Compound & Space group & Case & observed & Method & Remark & Result \\
\hline
Sr$_3$La$_4$ & Cm, #8 & - & - & WC & - & mean density of states in a window of roughly ±0.4 eV centred on E$_F$ 1.472 states/eV per atom \\
FeNi(11-20) & R-3m, #166 & 5.0-Å-thick slab & - & GGA-PBE & - & vacuum work function 4.3 eV \\
MoPI & P6$_3$mc, #186 & freestanding sheet, 2 layers thick & - & LDA & - & mean density of states in a window of roughly ±0.2 eV centred on E$_F$ 0.472 states/eV per atom \\
HfPtS$_2$Se$_2$ & Pm, #6 & freestanding sheet, 2 layers thick & - & HSE06@PBE & doubtful & valence band maximum below the vacuum level 6.3 eV \\
TiRuTe & F-43m & (110) surface, 4.3 Å film & - & r²SCAN & - & valence band maximum below the vacuum level 4.1 eV \\
copper gallium sulfide (CuGaS$_2$) & P4/mmm, #123 & - & - & r²SCAN & - & unit-cell parameter a 3.559 Å; cell length c 4.946 Å \\
FeCo$_3$PtNi$_3$ & P-4m2, #115 & manganese dopant on a cobalt site (next to 4 Co, 4 Ni and 4 Pt), substitution level 1/12 & - & GGA-PBEsol & - & unit-cell parameter a 3.583 Å; cell length c 6.977 Å; mean dopant-site bond length (CN = 12) 2.559 Å; change in average atomic volume 0.481 % \\
SnBiSbTe$_4$ & R3m, #160 & freestanding sheet, thickness 1 layer & - & optB88-vdW & - & CBM depth below vacuum 4.6 eV \\
Ni2GaBi & Pmn21 & (100) surface, 4.0 Å film & - & GGA-PBE & - & mean nearest-neighbor separation 2.466 Å; slab thickness between the outermost nuclei 2.278 Å; closest atom–atom distance 2.384 Å \\
Sn$_3$S$_4$Se$_2$ & C2/m, #12 & - & - & PET-MAD-S 1.6+D3(BJ) (machine-learned potential) & - & E$_f$ -0.5 eV/atom \\
wurtzite zinc selenide(10-10) & - & 14.0-Å-thick slab & bulk ZnSe (wurtzite, P63mc): band gap 2.8 eV (300 K, direct) & LDA & - & theoretical lowest direct band-gap energy E$_{dir}$ 1.594 eV \\
HgCd$_2$S$_2$Se(11-20) & P3m1, #156 & 8.5-Å-thick slab & - & HSE06 & - & theoretical E$_g$ 2.0 eV \\
Zr$_2$Fe(101) & I4/mcm, #140 & 6.3-Å-thick slab & - & LDA & - & vacuum work function 4.1 eV \\
Hf2CN & R-3m & neutral C-on-N antisite, 28-atom cell, from the pure elements & - & revTPSS & doubtful: it includes the strain energy of another functional's geometry & E$_{form}$ 1.5 eV \\
CoNiGeSi(010) & Pmc2$_1$, #26 & 5.9-Å-thick slab & - & GGA-PBE & - & mean density of states in a window of roughly ±0.2 eV centred on E$_F$ 0.525 states/eV per atom \\
MnFeO$_2$(001) & I4$_1$/amd, #141 & 4.5-Å-thick slab & - & GGA-PBE & - & vacuum work function 3.5 eV \\